First-principles data

Compound; System; Functional; Remark; Result
reaction Rh(Cp)* → Rh* + (Cp)* on Rh(100); -; harmonic transition-state theory on optB88-vdW//rev-vdW-DF2; the same calculation in rev-vdW-DF2 missed its lab check on barriers; "log10(kf/s⁻¹) at 200 °C 5.3; log10(kf/s⁻¹) at 300 °C 6.4; log10(kf/s⁻¹) at 400 °C 7.2; log10 of the reverse reaction rate per site in s⁻¹ at unit coverages and 300 °C 3.1"
loss of one H atom from adsorbed BH₃ to the Ir(111) surface, leaving BH₂* and H*, at a boron precoverage of 21.3 atoms per nm²; simulation cell of 1.03 nm² in the surface plane; harmonic transition-state theory on r²SCAN+rVV10//rev-vdW-DF2; "the same calculation in rev-vdW-DF2 missed its lab check on clean surfaces' barriers; the surface itself rearranges; the layer rearranges into a higher form than its reference, and a lower one may exist; the search may have missed a lower arrangement of the layer"; "log10(kf/s⁻¹) at 200 °C 10.3; log10(kf/s⁻¹) at 300 °C 10.9; log10(kf/s⁻¹) at 400 °C 11.4; log10 of the reverse reaction rate per site in s⁻¹ at unit coverages and 300 °C 3.3; log10 of the reaction probability per incident gas molecule at 300 °C 0.0"